1. tantalum rhodium phosphide (TaRhP) (Pnma), r2SCAN structure, axes b < a < c: LAK + Boltzmann transport with a constant relaxation time (remark: the same calculation in r2SCAN missed its lab check on Hall coefficients for a constant mean free path) ordinary low-field Hall coefficient R_H for B ∥ a at 295 K (negative for electrons) -0.734 ×10⁻¹⁰ m³/C, low-field ordinary Hall constant at 295 K for a field applied along the b direction (positive if hole-like) -3.54 ×10⁻¹⁰ m³/C, ordinary Hall coefficient R_0 in the low-field limit (T = 295 K, H ∥ c, negative for electrons) -0.829 ×10⁻¹⁰ m³/C, directionally averaged low-field Hall coefficient R_0 at T = 295 K -1.70 ×10⁻¹⁰ m³/C
2. Ta(CH3O)2* + NH* formation from Ta(CH3O)2(NH)* on the (10-11) plane of ε-TaN with a terminating N layer: RPBE//rev-vdW-DF2 (remark: this method puts whole depositions too far uphill) reaction energy for separately adsorbed reactants and products 0.31 eV
3. reaction Al(acac)(CH3)* → Al(CH3)* + acac* on Ru(0001), acac: acetylacetonate: optB88-vdW//rev-vdW-DF2 (remark: the same calculation in rev-vdW-DF2 missed its lab check) activation energy from the adsorbed reactant 1.29 eV
4. *SiH → *H + *Si on Mo(110), Si precoverage 14.3 atoms/nm², 1.12 nm² cell: r2SCAN+rVV10//rev-vdW-DF2 (remark: the same calculation in rev-vdW-DF2 missed its lab check on clean surfaces' barriers; the surface itself rearranges; the layer rearranges into a higher form than its reference, and a lower one may exist) reverse barrier referenced to the products adsorbed separately 0.68 eV
5. clean α-MoO3(010), ligand transfer O* + BBr3 → O-BBr2* + Br*, which hands Br to a top Mo atom (originally bonded to 6 O), 1.29 nm² cell: transition-state theory on rev-vdW-DF2//r2SCAN+rVV10 (remark: not checked against measurements; a higher saddle may lie on the way; the saddle covers only a later part of the step; the slab may be too thin) log10 of the reaction rate per free site (s⁻¹) from the gas at 1 Torr and 150 °C -3.1, log10 of the reaction rate per free site (s⁻¹) from the gas at 1 Torr and 250 °C -2.5, log10 of the reaction rate per free site (s⁻¹) from the gas at 1 Torr and 350 °C -2.1
6. bixbyite indium(III) oxide, V_In-F_O associate, in its lowest form at each charge: DD-r2SCAN (remark: not checked against measurements) minimum eigenvalue of the elastic dipole tensor P(q = -2), electron chemical potential at the VBM (positive for a defect that expands the host) 4.5 eV, P_2 (principal elastic dipole components ordered P_1 ≤ P_2 ≤ P_3, positive = expansive), q = -2, E_F = E_VBM 6.4 eV, largest principal elastic dipole component, q = -2, Fermi level referenced to and set at the VBM (positive sign for lattice dilation) 12.0 eV
7. clean α-Al2O3(0001), surface O atom (bonded to 3 Al, and to Si of the adsorbate; 0.1 Å below the adsorbate-free surface's top heavy atom; one of 3 alike) beside reacted SiH2 (split into Si (on O) and 2 × H (on Al)), coverage 0.73 per nm²: r2SCAN on r2SCAN+rVV10 geometries (remark: other products may be lower) O Bader charge (ground state) -1.70 e, final-state Bader charge of O, including the core-hole charge -1.00 e, full span of initial-state O 1s XPS shifts within the set of like atoms (highest − lowest) 0.27 eV
8. shorted thin-film capacitor of wurtzite-structured AlN(0001) with Co-terminated CoSi2(001) as top and bottom electrodes, 8 cation planes thick, fluorite-type CoSi2 strained to fit the film, abrupt single-domain model: spin-polarized r2SCAN+rVV10 on geometries relaxed without spin (remark: the same calculation in r2SCAN+rVV10 missed its lab check; an electrode reconstructed; includes any change in the interface's bonding) switching-induced shift of the electron injection barrier (P away from minus toward the electrode) 1.41 eV
9. indium nitride (InN) (P6_3mc), mixed threading dislocation, Burgers vector 1/3⟨11-23⟩, line along [0001], glide plane (1-100), core structure: 5/7 ring, dipole array with cores 21 Å apart: HSE06 on r2SCAN geometries (remark: the same calculation in r2SCAN missed its lab check; the cell has little or no gap, so it may not be converged; an electronic state is unsure; the lowest core is split in two, so its energy depends on the cell; the structures' cores lie at unlike spacings) core energy relative to the lowest-energy core structure in r2SCAN 0.221 eV/Å
10. Ga vacancy near the interface of Al2O3 on GaN(0001), 4.2 Å into the GaN from interface 2, the N face, (000-1), of GaN against Al2O3, at a site bonded to 4 N: HSE06 (remark: one site in one model; the defect moves or rebonds away from this site; includes a wider rearrangement of the stack; not converged with the cell's size; a broken-symmetry spin state; this method missed its lab check) effective Hubbard correlation energy U of the defect at charge +2 -0.09 eV, effective Hubbard correlation energy U of the defect at charge +1 -0.47 eV
11. low-density a-InGaZnO4 (ρ = 5.53 g/cm³), O atom (bonded to 4 In; 2.97 Å from the defect) at an O vacancy holding two H (charge +2; as one H on metal and a hydroxyl; the missing O was bonded to 2 In and 2 Zn; nearest metals In at 1.9 Å, In at 2.1 Å, Zn at 2.4 Å, Zn at 3.1 Å and Ga at 3.6 Å): r²SCAN (remark: such values missed their lab check; a learned potential made the glass) electric quadrupole coupling constant C_Q of the O-17 nucleus 2.12 MHz, electric field gradient asymmetry parameter 0.73
12. organosilicate glass (SiCOH) with two methyl groups to three Si (modelled as Si27C18O45H54), one NO molecule: transition-state theory on r2SCAN+rVV10 (remark: not checked against measurements; the glass is a bond-switching model; the search can miss sites where the gas takes an electron or reacts; uncertain by an order of magnitude or more; a real film may be far more permeable; in some cells one of the path's saddles is unconfirmed, so the barrier may be too low, or the top is approximate, as no saddle converged, or what the saddle joins is unconfirmed) log10 permeability in mol/(m s Pa) at 25 °C (dilute-gas limit, median of 5 cells) -16.2, log10 permeability in mol/(m s Pa) at 200 °C (dilute-gas limit, median of 5 cells) -15.6, log10 permeability in mol/(m s Pa) at 400 °C (dilute-gas limit, median of 5 cells) -15.2